First-principles data

## K4TiWP4 in I222
r²SCAN+rVV10 results
heat of formation: -0.6 eV per atom

## W2O5Cl2 in Fmm2
r²SCAN+D4 results
heat of formation: -2.0 eV per atom